Simulation summary

- Cu3Zn4Al (C2/m): r2SCAN meta-GGA avg. Bader charge (Cu) -0.55 e, avg. Bader charge (Zn) 0.07 e, avg. Bader charge (Al) 1.39 e
- Sn2NbTi5 (No. 139): r2SCAN meta-GGA avg. Bader charge (Ti) 0.68 e, avg. Bader charge (Nb) -0.88 e, avg. Bader charge (Sn) -1.26 e
- InPd6Sr2Si (No. 12): r2SCAN meta-GGA avg. Bader charge (Sr) 1.44 e, avg. Bader charge (Pd) -0.67 e, avg. Bader charge (In) 0.31 e, avg. Bader charge (Si) 0.85 e
- K3YB2O6 (No. 164): r2SCAN meta-GGA avg. Bader charge (K) 0.85 e, avg. Bader charge (Y) 2.28 e, avg. Bader charge (B) 2.40 e, avg. Bader charge (O) -1.60 e
- C14H8Cl3N3O5Pb (No. 2): r2SCAN+rVV10 avg. Bader charge (Pb) 1.47 e, avg. Bader charge (C) 0.30 e, avg. Bader charge (O) -0.85 e, avg. Bader charge (N) -0.59 e, avg. Bader charge (H) 0.10 e, avg. Bader charge (Cl) -0.18 e
- InZnHfMg (No. 47): r2SCAN meta-GGA avg. Bader charge (Mg) 1.50 e, avg. Bader charge (Hf) 0.85 e, avg. Bader charge (Zn) -1.05 e, avg. Bader charge (In) -1.30 e
- RaOHCl (No. 62): r2SCAN meta-GGA avg. Bader charge (Ra) 1.66 e, avg. Bader charge (O) -1.36 e, avg. Bader charge (H) 0.52 e, avg. Bader charge (Cl) -0.83 e
- HfInCuSe3 (No. 11): r2SCAN meta-GGA avg. Bader charge (Cu) 0.32 e, avg. Bader charge (In) 0.69 e, avg. Bader charge (Hf) 2.06 e, avg. Bader charge (Se) -1.02 e